polar orthorhombic hafnium oxide (Pca21), tantalum incorporated on the hafnium sublattice (Ta_{Hf}), charge -2, spin 1/2, about C1 symmetry, nucleus: Hf with 7 O at 2.05 to 2.44 Å, 3.09 Å from the atom with the most spin; DD-PBE0 on HSE06 geometries (remark: hardly checked against measurements for such a metal; this charge is never the stable one; the electron may be partly the host's own; the isotropic part lacks core polarization); isotropic hyperfine coupling constant of ¹⁷⁷Hf 20.0 MHz; ¹⁷⁷Hf anisotropic hyperfine parameter b (A∥ = a + 2b) 3.95 MHz